| Formula | Case | Method | Remark | Reaction energy for separately adsorbed reactants and products [eV] |
|---|---|---|---|---|
| surface reaction CH2CH(CH2)O_ads → CH2CHCH2_ads + O_ads on single-crystal Mo(321) | - | r2SCAN+rVV10//rev-vdW-DF2 | not checked against measurements | -1.70 |
| surface reaction Me-amd(ads) + H2O(ads) → HMe-amd(ads) + OH(ads) on Ru(10-15) | HMe-amd: N,N'-dimethylacetamidine, Me-amd: N,N'-dimethylacetamidinate | r2SCAN+rVV10//rev-vdW-DF2 | not checked against measurements | -0.41 |